[CCSD(T)//ωB97X-D3(BJ)] gas-phase dissociation Ru(acac) → Ru + acac, acac: acetylacetonato (remark: not checked against measurements; a ground state's spin is unsure; an atom's spin-orbit lowering may be too small): BDE(0 K) = 3.32 eV
[B2GP-PLYP-D3(BJ)//ωB97X-D3(BJ)] gas-phase dissociation Ru(allyl)Cl(CO) → RuCl(CO) + allyl (remark: not checked against measurements; a ground state's spin is unsure): BDE(0 K) = 3.68 eV
[ωB97M-V//ωB97X-D3(BJ)] gas-phase dissociation Mo(allyl)(CO) → Mo(allyl) + CO (remark: not checked against measurements; a ground state's spin is unsure): BDE(0 K) = 1.44 eV
[ωB97M-V//ωB97X-D3(BJ)] FeCl₂(CO)₄(g) dissociating to FeCl₂(CO)₃(g) and CO(g) (remark: not checked against measurements; a ground state's spin is unsure): BDE(0 K) = 0.47 eV
[ωB97M-V//ωB97X-D3(BJ)] gas-phase dissociation Nb(NtBu)H → NbH + NtBu (remark: not checked against measurements; unsure, as CCSD(T) disagrees): BDE(0 K) = 5.27 eV
[CCSD(T)//ωB97X-D3(BJ)] the gas-phase dissociation CuCl(CNMe) → CuCl + CNMe, CNMe: methyl isocyanide (remark: not checked against measurements): BDE(0 K) = 2.44 eV
[r²SCAN-D4//ωB97X-D3(BJ)] the gas-phase dissociation SiH2(OEt) → SiH(OEt) + H (remark: not checked against measurements): BDE(0 K) = 2.55 eV
[ωB97M-V//ωB97X-D3(BJ)] gas-phase dissociation AsHPh → AsH + Ph (remark: not checked against measurements): BDE(0 K) = 3.10 eV
[CCSD(T)//ωB97X-D3(BJ)] gas-phase dissociation GaCl(NMe3) → GaCl + NMe3 (remark: not checked against measurements): BDE(0 K) = 0.60 eV
[B2GP-PLYP-D3(BJ)//ωB97X-D3(BJ)] RhHCl₂ → RhHCl + Cl (gas phase) (remark: not checked against measurements; a ground state's spin is unsure): BDE(0 K) = 2.86 eV
[ωB97M-V//ωB97X-D3(BJ)] S(O)H₂ → H₂S + O (gas phase) (remark: not checked against measurements): BDE(0 K) = 2.74 eV
[PBE0-D3(BJ)//ωB97X-D3(BJ)] the gas-phase dissociation ZnEt(CF3) → Zn(CF3) + C2H5 (remark: not checked against measurements): BDE(0 K) = 2.75 eV